We ran MACE-MPA-0 (machine-learned potential) on Ba2MnSb4V (I-4m2) (remark: not the ground state) and found that its frequency of the lowest Γ-point optical mode (negative values denote imaginary frequencies) is -66.98 cm⁻¹.
We ran MACE-MPA-0 (machine-learned potential) on Co2Fe3Ni (P4/mmm) and found that its frequency of the lowest Γ-point optical mode (negative values denote imaginary frequencies) is 134.5 cm⁻¹.
When TaNbS5 (I4mm) is calculated with SevenNet-0 (machine-learned potential), the frequency of the lowest Γ-point optical mode (negative values denote imaginary frequencies) is -93.69 cm⁻¹.
When Au2ClBr (P4/mmm) is calculated with DFT-PBE, the frequency of the lowest Γ-point optical mode (negative values denote imaginary frequencies) is -121.8 cm⁻¹.
When Mg6S4SeTe (P3m1) is calculated with SevenNet-0 (machine-learned potential), the frequency of the lowest Γ-point optical mode (negative values denote imaginary frequencies) is 30.88 cm⁻¹.
We ran PET-OMAD-S (machine-learned potential) on GaHgInTe4 (I-4) (under biaxial strain of +1.5% in the (001) plane) and found that its frequency of the lowest Γ-point optical mode (negative values denote imaginary frequencies) is 39.35 cm⁻¹.
We ran PET-OMAD-S (machine-learned potential) on Al8As6PSb (Pmm2) and found that its frequency of the lowest Γ-point optical mode (negative values denote imaginary frequencies) is 72.85 cm⁻¹.
We ran DFT-PBEsol on Ag3P (Pmm2) and found that its frequency of the lowest Γ-point optical mode (negative values denote imaginary frequencies) is 17.37 cm⁻¹.
When hydrophilite (CaCl2) (under biaxial strain of +2.4% in the (010) plane) is calculated with DFT-PBE, the frequency of the lowest Γ-point optical mode (negative values denote imaginary frequencies) is 30.09 cm⁻¹, the direction-averaged optical dielectric constant is 2.733 and the n_avg (long-wavelength limit, mean over directions) is 1.653. When unstrained CaCl2 (hydrophilite, Pnnm) is measured, the refractive index is 1.605 (at 589 nm).
We ran DFT-PBEsol on Mg2CdZnO4 (P4/mmm) (+1% biaxial strain in the (110) plane) and found that its frequency of the lowest Γ-point optical mode (negative values denote imaginary frequencies) is 102.2 cm⁻¹.
We ran DFT-PBEsol on half-Heusler BiNiY (under biaxial strain of -3% in the (001) plane) and found that its frequency of the lowest Γ-point optical mode (negative values denote imaginary frequencies) is 147.6 cm⁻¹.
We ran DFT-PBE on rock-salt NZr (Fm-3m) (under uniaxial strain of -2.4% in the [001] direction, other dimensions fixed) and found that its frequency of the lowest Γ-point optical mode (negative values denote imaginary frequencies) is 479.2 cm⁻¹.
When GaN2Y (I41/amd) is calculated with PET-OMat-S (machine-learned potential), the frequency of the lowest Γ-point optical mode (negative values denote imaginary frequencies) is -240.4 cm⁻¹.
When Ga4N3P (P-43m) is calculated with DFT-PBEsol, the frequency of the lowest Γ-point optical mode (negative values denote imaginary frequencies) is 148.9 cm⁻¹.
When O4SiTi (P-6m2) (+3% uniaxial deformation along [1-100]) is calculated with DFT-PBE, the frequency of the lowest Γ-point optical mode (negative values denote imaginary frequencies) is -50.57 cm⁻¹.
We ran MACE-MPA-0 (machine-learned potential) on Zr2Nb3CN4 (Immm) and found that its frequency of the lowest Γ-point optical mode (negative values denote imaginary frequencies) is -64.38 cm⁻¹.